Calculated properties

With r2SCAN, we obtain for monoclinic ZnIn (P2_1/m, No. 11) an EFG tensor eigenvalue V_zz for Zn of 2.81 ×10²¹ V/m², an electric field gradient asymmetry η at the zinc nucleus of 0.46, a magnitude of the Zn quadrupole coupling constant of 8.30 MHz, a highest zero-field quadrupole resonance frequency of the Zn nuclei of 2.40 MHz, an EFG tensor eigenvalue V_zz for In of -8.80 ×10²¹ V/m² and an electric field gradient asymmetry η at the indium nucleus of 0.59.

With r2SCAN, we obtain for orthorhombic SrCa2 (Cmcm, No. 63) an EFG tensor eigenvalue V_zz for Sr of 1.36 ×10²¹ V/m², an electric field gradient asymmetry η at the strontium nucleus of 0.85, a magnitude of the Sr quadrupole coupling constant of 10.0 MHz and a highest zero-field quadrupole resonance frequency of the Sr nuclei of 1.57 MHz.

Calculations on rhombohedral K2CdZr3S8 (R3m, No. 160) with r2SCAN+rVV10 yield an EFG tensor eigenvalue V_zz for Cd of 1.71 ×10²¹ V/m², an electric field gradient asymmetry η at the cadmium nucleus of 0.00, an EFG tensor eigenvalue V_zz for Zr of 2.68 ×10²¹ V/m², an electric field gradient asymmetry η at the zirconium nucleus of 0.68, a magnitude of the Zr quadrupole coupling constant of 11.4 MHz and a highest zero-field quadrupole resonance frequency of the Zr nuclei of 3.18 MHz.

Calculations on trigonal NaSrVF6 (P312, No. 149) with r2SCAN+U yield an EFG tensor eigenvalue V_zz for F of 5.97 ×10²¹ V/m² and an electric field gradient asymmetry η at the fluorine nucleus of 0.23.

Calculations on monoclinic Sc6BiSb2Te3 (C2/m, No. 12) with r2SCAN+rVV10 yield an EFG tensor eigenvalue V_zz for Bi of 1.77 ×10²¹ V/m², an electric field gradient asymmetry η at the bismuth nucleus of 0.18, a magnitude of the Bi quadrupole coupling constant of 18.1 MHz, a highest zero-field quadrupole resonance frequency of the Bi nuclei of 3.01 MHz, an EFG tensor eigenvalue V_zz for Sb of 0.50 ×10²¹ V/m² and an electric field gradient asymmetry η at the antimony nucleus of 0.44.

With r2SCAN, we obtain for Bi2Ga2Al2O9 (Pbam) an EFG tensor eigenvalue V_zz for Bi of -57.6 ×10²¹ V/m², an electric field gradient asymmetry η at the bismuth nucleus of 0.13, a magnitude of the Bi quadrupole coupling constant of 588 MHz, a highest zero-field quadrupole resonance frequency of the Bi nuclei of 97.8 MHz, an EFG tensor eigenvalue V_zz for Ga of 3.02 ×10²¹ V/m² and an electric field gradient asymmetry η at the gallium nucleus of 0.99.

Calculations on monoclinic Au2F (C2, No. 5) with r2SCAN yield an EFG tensor eigenvalue V_zz for F of 19.0 ×10²¹ V/m² and an electric field gradient asymmetry η at the fluorine nucleus of 0.07.

With r2SCAN+U+rVV10, we obtain for trigonal CeVI6 (P-31m, No. 162) an EFG tensor eigenvalue V_zz for V of 0.84 ×10²¹ V/m², an electric field gradient asymmetry η at the vanadium nucleus of 0.00, a magnitude of the V quadrupole coupling constant of 1.06 MHz, a highest zero-field quadrupole resonance frequency of the V nuclei of 0.227 MHz, an EFG tensor eigenvalue V_zz for I of -20.2 ×10²¹ V/m² and an electric field gradient asymmetry η at the iodine nucleus of 0.74.